Compound, Space group, Functional, Remark, Stiffness constant D in the magnon dispersion E = Dq² [meV Å²], Exchange stiffness parameter [pJ/m]
HfFeSi, Pnma, r2SCAN, -, 702, 13
TcAg₂F₈, C2/m, r2SCAN, -, 557, 1.5
FeSrF₆, R3̄m, r2SCAN, -, 187, 3.0
cubic Laves phase Co₂Ti, -, r2SCAN, -, 668, 15
Al₂NiLa₃O₉, P3̄m1, r2SCAN, -, 428, 1.0
Rb₅F₆, C2/m, r2SCAN, -, 117, 0.17
Ir₂NiMg, C2/m, r2SCAN, -, 539, 4.2
Ru₃Sr₄O₁₀, I4/mmm, r2SCAN, -, 102, 1.1
ZnNi₆Nb, P4/mmm, r2SCAN, -, 410, 0.83
Cu₂Ni₃Ba, P6/mmm, r2SCAN, -, 380, 1.0
YCo3C, Pm-3m, r2SCAN, -, 834, 20
AgMnZr₂, P4/mmm, r2SCAN, -, 982, 10
FeHfGe, Pnma, r2SCAN, -, 624, 11
Cr2AlSi3, P4mm, r2SCAN, -, 452, 2.5
V5Ru6Ga, Cmmm, r2SCAN, -, 994, 7.4
Ru₅CrTi₆, Immm, r2SCAN, -, 936, 2.8
NbGa₂Ba₃O₉, P3̄m1, r2SCAN, -, 624, 1.3
orthorhombic perovskite RuCaO₃, -, r2SCAN, -, 389, 5.5
RuCrVSi, F4̄3m, r2SCAN, -, 1670, 13
IrCr₅, P4/mmm, r2SCAN, "may be wrong, to judge by measurements", 2740, 42
SnAg₄F₁₀, I4/m, r2SCAN, -, 137, 0.55
IrCrO₄, Cmmm, r2SCAN, -, 487, 4.6
IrFrCl₆, R3̄m, r2SCAN, -, 341, 1.2
HfRhSr₂O₆, C2/m, r2SCAN, -, 672, 2.1